Computed values

Calculations on a Ti substitutional on Ca (site 3 of 3) in 5H-AlCaSi (1 in 15) with PET-OMat-S (machine-learned potential) yield a ΔE_sub of 1.30 eV.
Calculations on trigonal Ni2Rh7(0001) (#162) (12.8 Å film) with PBEsol yield a total magnetic moment per atom of 0.28 Bohr magnetons per atom.
Calculations on an As substitutional on N (site 1 of 3) in orthorhombic Zr4Hf2CN5 (#47) (1 in 20) with r2SCAN+D3(BJ) yield a ΔE_sub of 4.78 eV.
With HSE06, we obtain for rhombohedral CuK4RbSb2 (#166) a computed minimum vertical band gap of 1.644 eV.
Calculations on the (100) surface of Ca2SnO4 (Pbam) (14.3 Å film) with r2SCAN+rVV10 yield an EA of 3.71 eV.
Calculations on Mg2HgZn2Te5 (Imm2) with r2SCAN+rVV10 yield a computed minimum vertical band gap of 1.433 eV.
With r2SCAN, we obtain for tetragonal Pd2TiHf3(1 1 0) (#99) (6.8 Å film) a surface energy σ of 2.03 J m⁻².
With PBEsol, we obtain for BaSc2S3 (P-3m1) an average volume per atom of 20.6 Å3/atom.